DFT results

Task: estimate the PBEsol result for Rh4Nb2TaTi in Amm2, orthorhombic.
Answer: formation energy -0.55 eV/atom

Task: estimate the PET-OMat-S (machine-learned potential) result for AgCo in P-6m2, hexagonal.
Answer: formation energy 0.44 eV/atom

Task: estimate the optB88-vdW result for AlGa3P2Sb2 in P3m1, trigonal (remark: doubtful: it includes the strain energy of another functional's geometry).
Answer: formation energy -0.27 eV/atom

Q: What does LDA give for In4NSb3 in Amm2, orthorhombic?
A: The formation energy is 0.11 eV/atom.

Task: estimate the PBE result for chalcopyrite LISe.
Answer: formation energy -0.88 eV/atom

Task: estimate the rev-vdW-DF2 result for NbMoSe3S in P3m1.
Answer: formation energy -0.87 eV/atom

Q: What does PBE+D3(BJ) give for Ge5S3Se7 in Cm, monoclinic?
A: The formation energy is -0.22 eV/atom.

Q: What does MACE-MPA-0 (machine-learned potential) give for NbZr2HfO8 in P2/m, monoclinic?
A: The formation energy is -3.25 eV/atom.

Q: What does PBE+D3(BJ) give for Al2GaInO6 in Cm, monoclinic (remark: doubtful: it includes the strain energy of another functional's geometry)?
A: The formation energy is -2.31 eV/atom.

Task: estimate the SevenNet-l3i5 (machine-learned potential) result for CoPd2PtSi4 in Pm, monoclinic.
Answer: formation energy -0.56 eV/atom

Task: estimate the r2SCAN result for PtCoNi2Si8 in Cm (remark: doubtful: it includes the strain energy of another functional's geometry).
Answer: formation energy -0.40 eV/atom

Q: What does LDA give for wurtzite SiGe in P63mc, hexagonal?
A: The formation energy is 0.03 eV/atom.

Q: What does r2SCAN give for YGa3 in Pm-3m?
A: The formation energy is -0.55 eV/atom.

Task: estimate the r2SCAN result for ZnNiZr6 in Pm-3, cubic (remark: doubtful: it includes the strain energy of another functional's geometry).
Answer: formation energy -0.06 eV/atom

Task: estimate the PBE result for La2YScO6 in P3m1.
Answer: formation energy -3.38 eV/atom

When ZnO (P63mc) is measured, the formation enthalpy is -350.5 kJ/mol (hexagonal, 298 K).
Q: What does PBEsol give for wurtzite ZnO in P63mc?
A: The formation energy is -1.47 eV/atom.

Task: estimate the PBEsol result for a sheet of SnSeTe.
Answer: formation energy 0.03 eV/atom

Experimentally, Li3Bi (Fm-3m) has a formation enthalpy of -0.6019 eV/atom.
Task: estimate the PBE result for cubic trilithium bismuthide.
Answer: formation energy -0.53 eV/atom

Task: estimate the PBEsol result for ZnCd2Te3 in I-4m2, tetragonal.
Answer: formation energy -0.38 eV/atom

Q: What does RPBE give for Au2In2SnSb in P-4m2?
A: The formation energy is -0.08 eV/atom.

Q: What does PBE give for Co2Zr2AsSb in R3m, rhombohedral?
A: The formation energy is -0.80 eV/atom.

Task: estimate the PET-MAD-S 1.6+D3(BJ) (machine-learned potential) result for Mg3S2Se in R3, rhombohedral.
Answer: formation energy -1.64 eV/atom

Q: What does rev-vdW-DF2 give for HgSnNP in P-6m2?
A: The formation energy is 1.23 eV/atom.

Task: estimate the LDA result for VWS2Se2 in P3m1, trigonal (remark: doubtful: it includes the strain energy of another functional's geometry).
Answer: formation energy -0.84 eV/atom